Crystal, Symmetry, System, Theory, Remark, γ_surf [J m⁻²]
Mo6W5V(001) surface, "Immm, No. 71", 19.9 Å film, DFT-r2SCAN, -, 3.26
Ga2BAs3, I-4m2, "(100) surface, 9.4 Å film", MS-PBEl, doubtful: it includes the strain energy of another functional's geometry, 0.60
Y6GeTe3Se2, C2/m, "(010) surface, 6.2 Å film", WC, doubtful: it includes the strain energy of another functional's geometry, 0.93
YAgS2, P-421m, "(001) surface, 8.2 Å film", DFT-PBEsol, -, 0.54